First-principles data

pristine AlN (10-10) facet, surface Al atom (bonded to 3 N, and to Cl of the adsorbate; 0.1 Å above the adsorbate-free surface's top heavy atom) beside reacted MoO2Cl2 (split into ClMoO2 (on Al and N) and Cl (on Al)), 1.08 nm⁻² coverage; r2SCAN+rVV10 (remark: other products may be lower); smallest bonded Al–N distance 1.79 Å; longest Al–N bond length 1.95 Å; aluminum–chlorine bond distance to the adsorbate 2.14 Å